* 4H-SiC (P63mc), Al on Si's site next to Al on Si's site, 4H polytype, charge -1, spin 1/2, on the hexagonal site of Si and the hexagonal site of Si, about Cs symmetry, nucleus: C with 4 Si at 1.88 to 1.89 Å, 3.0 Å from the atom with the most spin, mean of 2 alike: DD-PBE0 on HSE06 geometries ¹³C Fermi contact term a 1.11 MHz, dipolar part of the ¹³C hyperfine interaction, (A∥ − A_iso)/2 2.45 MHz, Voronoi spin population of the atom 0.020 electrons
* freestanding HfO2 membrane with (111) faces and 6 cation layers, derived from the monoclinic P21/c polymorph, bare surfaces, 1 Al_Hf paired with 1 H_i per 49 Å² of cell area, dopants in the cation layer just below the surface: r²SCAN on r²SCAN+rVV10 geometries (remark: not checked against measurements) energy to incorporate Al from α-Al₂O₃ and H2O while expelling monoclinic HfO2 0.839 eV per Al, E_vac offset change vs. undoped film (dopant-side face − far face) -0.01 eV
* m-hafnium oxide, Ca–Ta defect pair (Ca_Hf–Ta_Hf), charge 0, spin 1/2, about C1 symmetry, nucleus: Ta with 7 O at 1.87 to 2.24 Å, part of the defect, 3.85 Å from the atom with the most spin: DD-PBE0 on HSE06 geometries (remark: transition-metal guests' couplings missed their lab check; this charge is never the stable one; the isotropic part lacks core polarization) ¹⁸¹Ta anisotropic hyperfine parameter b (A∥ = a + 2b) 0.11 MHz
* a-InGaO (In:Ga = 2:1), O atom (bonded to 2 In and 2 Ga; 3.87 Å from the defect) at an O vacancy holding one H (charge -1; as H on metal; the missing O was bonded to 4 In; nearest metals In at 2.1 Å, In at 2.2 Å, In at 2.3 Å, In at 2.4 Å and Ga at 2.7 Å): r2SCAN meta-GGA (remark: not checked against measurements; a learned potential made the glass; it may ionize in a larger cell; metals trap two of the electrons, and in HSE06 such forms are almost never as stable as charge +1; without the cell's charged background, about 0.2 eV higher per unit of positive charge; with the core hole its sign may differ) ΔEB(O 1s, initial state) with respect to the pristine-film O average 0.17 eV, O 1s binding energy shift without final-state effects, relative to the same atom in the absence of the defect 0.01 eV
* reaction WO2Cl2(g) + 3/8 (CH3)2NNH2(g) → W(s) + 3/4 CO2(g) + 3/8 N2(g) + 2 HCl(g) + 1/2 H2O(g): RPBE//rev-vdW-DF2 (remark: this method missed its lab check, putting depositions too far uphill) reaction energy (electronic) 1.64 eV, ΔrG at 200 °C, pi = 1 bar for every gas 0.04 eV, ΔrG at 300 °C, pi = 1 bar for every gas -0.24 eV, ΔrG at 400 °C, pi = 1 bar for every gas -0.53 eV
* Al(CH3)3 on Rh(111) precovered with C5HF6O2 (hfac) at 1.3 per nm², 1.57 nm² cell, hfac: hexafluoroacetylacetonate: rev-vdW-DF2 (remark: an adsorbed state may be short-lived) q_Bader(ads) 0.93 e, work-function difference between the surface with and without the adsorbate -0.41 eV, highest adsorbate normal-mode frequency (harmonic approximation) 3033 cm^-1
* amorphous In-Zn oxide (In:Zn = 1:1), O atom (neighbours Zn at 1.95 Å (which has 4 O), Zn at 1.99 Å (4 O), In at 2.11 Å (5 O), Zn at 2.21 Å (5 O); 3.24 Å from the defect) at an O vacancy holding one H (charge -1; as H on metal; the missing O was bonded to 1 In and 2 Zn; nearest metals Zn at 1.8 Å, In at 2.4 Å, Zn at 2.4 Å, In at 3.4 Å and Zn at 3.7 Å): LAK on r²SCAN geometries (remark: such values missed their lab check; a learned potential made the glass; it may ionize in a larger cell; metals trap two of the electrons, and in HSE06 such forms are almost never as stable as charge +1; the sign means little, as η is near 1) C_Q(¹⁷O) -3.07 MHz, asymmetry parameter of the nuclear quadrupole interaction 0.95
* alpha-cristobalite SiO2 (101) surface carrying 4.9 × 10¹⁴ single silanols/cm², band of the bend of OH bonded to Si (mixed with the Si-O stretch of OH bonded to Si; motion of the slab's own bonds; the 2nd highest in wavenumber of 3 such; one mode per cell) at the reacting site before the step Hf-O-H* + ZrCl4 → Hf-O-ZrCl3* + HCl (earlier: HfCl4 binds at O-H and loses Cl as HCl, then H2O replaces the grafted group's Cl with OH, releasing HCl (three times)), A_cell = 1.6 nm²: rev-vdW-DF2 (remark: such values missed their lab check in r2SCAN+rVV10) ν̃_harm 977 cm^-1
* w-aluminum nitride, Sc–vacancy defect pair (Sc_Al–Vac_N), charge +2, spin 1/2, about Cs symmetry, nucleus: Al with 4 N at 1.86 to 1.91 Å, 6.17 Å from the atom with the most spin, mean of 2 alike: HSE06 hybrid DFT ²⁷Al CQ -3.53 MHz, nuclear quadrupole coupling asymmetry η 0.86, Voronoi spin population of the atom 0.003 electrons, site-projected net spin of s character (PAW sphere) 0.001 electrons, Np↑ − Np↓ in the atom's PAW sphere 0.001 electrons, d-projected spin magnetization within the atom's PAW sphere 0.001 electrons
* Mn at the (11-24)[1-100] symmetric tilt grain boundary in hcp Ru, taking the place of ruthenium atoms, 1.55 solute atoms per square nanometre: PBEsol + Landauer transport (remark: the same calculation in r2SCAN missed its lab check on pure metals' clean boundaries; what a magnetic solute adds depends strongly on the functional; may not be converged) RA of the spin-up channel alone 1.39 fΩ m², specific resistance for spin-down electrons 1.44 fΩ m²
* gaseous IrF2(OH), name: difluoro(hydroxo)iridium: G0W0@ωB97X-D3(BJ)//ωB97X-D3(BJ) (remark: not checked against measurements) binding energy of occupied level 1, counted from the highest, with levels of like energy grouped 10.2 eV, binding energy of occupied level 2, counted from the highest, with levels of like energy grouped 10.4 eV, binding energy of occupied level 3, counted from the highest, with levels of like energy grouped 10.5 eV, binding energy of occupied level 4, counted from the highest, with levels of like energy grouped 10.9 eV, binding energy of occupied level 5, counted from the highest, with levels of like energy grouped 11.1 eV, binding energy of occupied level 6, counted from the highest, with levels of like energy grouped 11.3 eV
* reaction of ReCl5 with SiHCl3 to form Re(SiCl3)Cl4 and HCl in the gas phase: ωB97X-D3(BJ) transition-state entropy relative to the separated reactants at 298 K and 1 bar for the triplet pathway -163.6 J/(mol K), zero-point component of ΔH‡ for the S = 1 pathway vs. separated reactants -5.9 kJ mol⁻¹
* CH2CH(CH2)NH surface species on a NiAl(100) slab with aluminum termination: rev-vdW-DF2 minimum bond length from adsorbed-species carbon to surface aluminum 2.03 Å, minimum bond length from adsorbed-species nitrogen to surface aluminum 2.00 Å, intra-adsorbate C–C bond length 1.53 Å, intramolecular C–N bond length of the adsorbed species 1.53 Å
* GaN(10-10) surface without adsorbates, reaction C3H8(g) → CH(CH3)2* + H* (dissociative adsorption; CH(CH3)2 goes to the Ga atom and H to the N atom) at two top atoms that face each other across a trough (bare Ga and bare N), lateral cell area of 1.32 nm²: r²SCAN+rVV10 d(C–Ga) at the TS (bond formed) 2.22 Å, d(H–N) at the TS (bond formed) 1.36 Å, R(C-H) in the transition-state geometry, bond broken 1.42 Å, lower bound on the TS imaginary frequency 1384 cm^-1
* the reaction 2 Ni(dmap)2(g) + 13 AlH(CH3)2(g) → Ni2Al3(s) + 4 Al(dmap)(CH3)2(g) + 6 Al(CH3)3(g) + 13/2 H2(g), dmap: 1-dimethylamino-2-propoxide: RPBE//rev-vdW-DF2 (remark: this method missed its lab check, putting depositions too far uphill) reaction energy (electronic) -15.90 eV, ΔrG at 200 °C, pi = 1 bar for every gas -14.84 eV, ΔrG at 300 °C, pi = 1 bar for every gas -14.70 eV, ΔrG at 400 °C, pi = 1 bar for every gas -14.56 eV
* am-InGaZnO4 with a surface OH concentration of 6.9 per nm², C atom (in C2H7GaNO; bonded to 3 H and N; one of 2 alike) of the adsorbed product of the step O-Ga(NMe2)2* + H2O → O-Ga(NMe2)(OH)* + HNMe2 (earlier: Ga(NMe2)3 monomer binds at O-H and loses NMe2 as HNMe2), surface coverage 0.86 nm⁻²: r²SCAN ΔSCF on r²SCAN+rVV10 geometries (remark: its lab check passed, but had no case like this; one small patch, and a learned potential made the glass; the surface is metastable, as it has a lower form; the product may have lower forms) BE(C 1s) relative to E_vac of the surface prior to adsorption (single-line experimental calibration) 290.90 eV